Computed values

crystal & space group & theory & result \\
\hline
monoclinic Ca$_{2}$MnRhO$_{6}$ (calcium manganese rhodium oxide) & C2/m & r²SCAN+U & states at the Fermi level 0.37 per eV per atom \\
orthorhombic intermetallic Sc$_{3}$NiIr & Pmmn & DFT (r2SCAN) & field gradient Vzz (Ni) -0.89 ×10²¹ V/m²; field gradient's asymmetry (Ni) 0.13; quadrupole coupling size (Ni) 3.49 MHz; highest NQR line (Ni) 1.75 MHz \\
orthorhombic intermetallic Ni$_{6}$Cu$_{5}$Al & Immm & DFT (r2SCAN) & states at the Fermi level per eV per atom of its element (Ni 3d) 0.84; states at the Fermi level per eV per atom of its element (Cu 3d) 0.20; states at the Fermi level per eV per atom of its element (Al 3p) 0.20 \\
Zr6SnO2F22 & P63mc & r²SCAN shifted to the HSE06 gap & onset of direct absorption at 1 per μm 6.22 eV; calculated onset above band gap 0.01 eV; onset of direct absorption at 10 per μm 6.68 eV; direct absorption at 589 nm 0.00 per μm; efficiency of an ideal solar cell 0.5 μm thick by direct absorption 0.0 % \\
In2HfTeO8 & Cmmm & DFT (r2SCAN) & mean Bader basin volume (In) 11.4 Å³; mean Bader basin volume (Hf) 10.3 Å³; mean Bader basin volume (Te) 8.6 Å³; mean Bader basin volume (O) 13.6 Å³ \\
orthorhombic Na$_{2}$MnFeF$_{7}$ (sodium manganese iron fluoride) & Imma & r²SCAN+U shifted to the HSE06 gap & refractive index at 589 nm (along a) 1.69; refractive index at 589 nm (along b) 1.73; refractive index at 589 nm (along c) 1.60 \\
KAc2TaO6 & C2/m & r²SCAN shifted to the HSE06 gap & refractive index at 589 nm (at 34° from c) 1.92; refractive index at 589 nm (along b) 1.93; refractive index at 589 nm (at 17° from a) 1.94 \\
orthorhombic Y$_{6}$Mg$_{5}$Sb (yttrium magnesium antimonide) & Cmmm & DFT (r2SCAN) & bulk modulus 49 GPa \\